{"compound": "ZnO", "system": "Ru_Zn center, charge +2, atom: Zn with 3 O at 1.90 to 1.91 Å, 5.3 Å from the defect", "method": "r²SCAN", "QTAIM atomic charge of Zn in the ground state [e]": 1.23, "Bader charge difference Δq of Zn (defective minus pristine crystal) [e]": -0.04}
{"compound": "gaseous LaI2⁻", "system": "singlet, anion of: lanthanum diiodide", "method": "PBE0-D3(BJ)//ωB97X-D3(BJ)", "relative electronic energy of the triplet (singlet = 0) [eV]": 0.10}
{"compound": "niobium–technetium neutral-atom pair in isolation", "system": "state: lowest found, energy reference: free atoms", "method": "scalar-relativistic MP2", "remark": "not checked against measurements; less sure, as one determinant describes the pair poorly", "two-body interaction energy at 1.1 Å separation [eV]": 101.2, "two-body interaction energy at 1.2 Å separation [eV]": 56.66, "two-body interaction energy at 1.3 Å separation [eV]": 29.28, "two-body interaction energy at 2 Å separation [eV]": -3.798}
{"compound": "low-density amorphous InGaZnO₄ (5.24 g/cm³)", "system": "O atom (bonded to 2 In and 2 Zn; 3.53 Å from the defect) at an O vacancy (charge 0; the missing O was bonded to 2 In, 1 Ga and 1 Zn; nearest metals Ga at 1.6 Å, Zn at 1.7 Å, In at 2.5 Å, In at 3.2 Å and Ga at 3.8 Å)", "method": "r²SCAN", "remark": "such values missed their lab check; a learned potential made the glass", "C_Q (e²qQ/h) of ¹⁷O [MHz]": 1.16, "EFG asymmetry parameter η": 0.69}